{"formula": "isolated Na⁰–Sn⁰ atom pair", "case": "lowest electronic state found, relative to the separate atoms", "xc": "scalar-relativistic LDA", "remark": "not checked against measurements", "potential energy of interaction with the atoms 0.6 Å apart [eV]": 602.2, "potential energy of interaction with the atoms 0.7 Å apart [eV]": 367.9, "potential energy of interaction with the atoms 0.8 Å apart [eV]": 236.3, "potential energy of interaction with the atoms 0.9 Å apart [eV]": 151.2, "potential energy of interaction with the atoms 1 Å apart [eV]": 95.04, "potential energy of interaction with the atoms 1.1 Å apart [eV]": 60.28}
{"formula": "hydroxylated m-ZrO2(-111) with 4.5 × 10¹⁴ bridging OH/cm²", "case": "reaction O-H* + Hf(NO3)4 → O-Hf(NO3)3* + HNO3, 1.33 nm² cell, gas at 10 Pa", "xc": "transition-state theory on r2SCAN+rVV10", "remark": "this method missed its lab check on sticking probabilities; a higher saddle may lie on the way; a lower path may exist; includes a rearrangement of the surface; the adsorbed molecule has a nearly broken bond; the saddle may be that of another motion", "Arrhenius Ea of the reaction from the adsorbed state at 250 °C [eV]": 1.69, "log10 A (s⁻¹), reaction from the adsorbed state, 250 °C": 13.2, "log10(k/s⁻¹) from the adsorbed state at 250 °C": -3.0}
{"formula": "a-In–Ga–Zn–O with cation ratio In:Ga:Zn = 3:1:1", "case": "O atom (bonded to 2 In and 1 Zn at 1.96 to 2.22 Å), defect-free, quenched sample 4", "xc": "r2SCAN with semicore states", "remark": "such values missed their lab check; a learned potential made the glass", "¹⁷O QCC (C_Q) [MHz]": 4.88}
{"formula": "zinc-blende BP", "case": "Cl replacing P (Cl_P)", "xc": "HSE06 hybrid DFT", "transition level ε(+2/+1) measured from the VBM [eV]": 0.75, "transition level ε(+2/+1) measured down from the CBM [eV]": 1.21, "transition level ε(+1/0) measured from the VBM [eV]": 1.38, "donor ionization energy (+1/0) [eV]": 0.58}
{"formula": "Si(100)-(2×1) surface with every surface dimer terminated by one H per atom", "case": "etch step (*Si)2(*SiH)SiF + HF(g) + NH3(g) → (*Si)2SiF2 + *SiH2 + NH3(g) (HF breaking the Si-Si dimer bond, with NH3 as the proton's relay), 1.18 nm² cell", "xc": "RPBE//r2SCAN+rVV10", "remark": "r2SCAN+rVV10 missed its lab check on barriers; a higher saddle may lie on the way; the saddle covers only a later part of the step", "forward activation barrier starting from the adsorbed reactant [eV]": 0.83, "ETS − E_separated reactants [eV]": 0.41}
{"formula": "In-doped SiGe (F-43m, 7.3×10²⁰ cm⁻³, 3.12% of Si sites substituted)", "case": "ordered alloy, periodic array of neutral dopants, at the undoped r2SCAN lattice, no spin-orbit coupling", "xc": "r2SCAN meta-GGA", "remark": "not checked against measurements", "Fermi energy measured down from the top of the valence band in the dopant-free host with as many holes and a uniform neutralizing background [eV]": 0.295}
{"formula": "alpha-quartz SiO2", "sg": "P3221", "case": "Si-site vacancy (V_Si), charge -1, spin 1/2, about C1 symmetry, nucleus: Si with 4 O at 1.61 to 1.64 Å, 3.68 Å from the atom with the most spin", "xc": "PBEsol on HSE06 geometries", "remark": "this charge is never the stable one; the isotropic part lacks core polarization", "isotropic hyperfine interaction with the ²⁹Si nucleus [MHz]": 0.09, "²⁹Si dipolar hyperfine coupling T (A∥ = a_iso + 2T) [MHz]": 0.56}
{"formula": "LaNi5P3", "sg": "Cmcm", "case": "r2SCAN structure, axes a < c < b", "xc": "GGA-PBEsol", "average carrier speed at the Fermi level [×10⁵ m/s]": 2.35}
{"formula": "a-Si3N4 with 4.3 NH2/nm² and 4.3 NH/nm²", "case": "reaction [C2H3O2]* + Ru(dmbd)(CO)3 → [C2H3O2]Ru(dmbd)(CO)2* + CO (Ru(dmbd)(CO)3 = tricarbonyl(2,3-dimethylbutadiene)ruthenium) at a full inhibitor layer of acetic acid (bound by AcOH + NH2* → C2H3O2* + NH3; 4.3 per nm²), less one molecule per cell,, 1.16 nm² cell", "xc": "ωB97M-V//r2SCAN+rVV10", "remark": "not checked against measurements; an unconfirmed saddle; its edge-sharing tetrahedra may be unusually reactive; one patch of a glass that a learned potential made; the slab has a lower form", "energy of the transition state with respect to the separated reactants [eV]": 0.89, "ETS − EIS, with the adsorbed state as initial state (IS) [eV]": 1.71}
{"formula": "the gas-phase reaction Mg(SiMe3)2 → Mg(SiMe3) + SiMe3", "xc": "CCSD(T)//PBE0-D3(BJ)", "remark": "not checked against measurements", "BDE_298 [kJ mol⁻¹]": 228.8}
{"formula": "diffusion of the O self-interstitial in bulk corundum Al2O3", "case": "charge -2", "xc": "r2SCAN meta-GGA", "remark": "not checked against measurements; no finite-size charge correction", "migration activation energy [eV]": 0.52}
{"formula": "the gas-phase ion-pair formation e⁻ + TeOCl2 → TeOCl⁺ + Cl⁻ + e⁻", "xc": "ωB97M-V//ωB97X-D3(BJ)", "remark": "not checked against measurements", "thermodynamic energy threshold E_thr at 0 K [eV]": 8.21}
{"formula": "(10-10)-cut slab of B4 (wurtzite, P63mc) GaN with 6 cationic layers and vacuum on both sides", "case": "bare", "xc": "r2SCAN on r2SCAN+rVV10 geometries", "remark": "not checked against measurements", "E_surf (mean of both faces) [J/m²]": 1.88, "total energy minus that of bulk wurtzite (B4, P63mc) [meV per cation]": 322.4, "magnitude of the vacuum-level step across the film [eV]": 0.00}
{"formula": "zinc-blende ZnS", "sg": "F-43m", "case": "Zn-site vacancy (V_Zn), in its lowest form at each charge", "xc": "DD-r2SCAN", "remark": "not checked against measurements", "principal value of the isotropic elastic dipole tensor, P, for q = -2 and EF = E_VBM (positive = expansive) [eV]": -4.1}
{"formula": "P21/c monoclinic ZrO2 with 6.25% La and 3.12% Ce cation-site substitution and 1.56% compensating O-site vacancies", "case": "stress-free, one quasi-random Zr29La2CeO63 cell", "xc": "DFT-LDA", "⟨ε^S⟩, static relative permittivity": 20.8, "lowest principal low-frequency permittivity at constant strain, electronic plus ionic": 17.5, "intermediate principal static dielectric constant (strain-clamped)": 21.8, "ε_max^S (static, largest principal value)": 23.2}
{"formula": "reaction Ni(iPr-amd)2(g) + 2 SiH4(g) → NiSi2(s) + 2 CH3CH(CH3)NC(CH3)NC(CH3)CH3(g) + 5 H2(g)", "case": "iPr-amd: N,N'-diisopropylacetamidinate", "xc": "rev-vdW-DF2", "remark": "this method missed its lab check, putting depositions too far uphill", "electronic reaction energy ΔEr [eV]": -0.64, "Gibbs reaction energy at 200 °C, all gases at 1 bar each [eV]": -3.70, "Gibbs reaction energy at 300 °C, all gases at 1 bar each [eV]": -4.25, "Gibbs reaction energy at 400 °C, all gases at 1 bar each [eV]": -4.80}